{"formula": "wet OH⁻ etch of the Si-O bond of SiF₃-OAl(OH)₃⁻ (Al-silicate cluster)", "case": "microsolvated by 3 extra waters, 1 mol/L etchant, associative route", "xc": "r²SCAN-D4/SMD//B3LYP-D4", "remark": "this method missed its lab check; continuum solvation is poor at so high a charge; the metal has fewer neighbors than in many solids, so may react far more easily than its film; the metal may hold too few waters; forms with a further bridge, which can be much lower, were left out", "effective activation Gibbs energy at 25 °C (maximum rise above the lowest preceding minimum, reactants included) [kJ/mol]": 66.6, "base-10 logarithm of the per-bond Eyring rate in s⁻¹ at 25 °C and an etchant concentration of 1 mol L⁻¹": 1.1}
{"formula": "indium zinc oxide (amorphous, 1 In per 5 Zn)", "case": "O atom (bonded to 1 In and 3 Zn at 1.95 to 2.13 Å), quenched structure 3, no defects", "xc": "LAK on r²SCAN geometries", "remark": "such values missed their lab check; a learned potential made the glass; the sign means little, as η is near 1", "electric quadrupole coupling constant C_Q of the O-17 nucleus [MHz]": 2.84}
{"formula": "the gas-phase ion-pair formation e⁻ + MgCp(NEt2) → Mg(NEt2)⁺ (rearranged) + Cp⁻ + e⁻", "xc": "r²SCAN-D4//ωB97X-D3(BJ)", "remark": "not checked against measurements", "thermochemical threshold Eth(0 K) [eV]": 8.39}
{"formula": "amorphous Co65W35", "case": "melt-quenched, begun with parallel moments", "xc": "r²SCAN on PBEsol geometries", "remark": "not fully relaxed; this functional tends to overestimate metals' moments; a learned potential made the glass", "average absolute atomic magnetic moment [μB]": 0.76, "largest atomic moment (magnitude) [μB]": 1.89}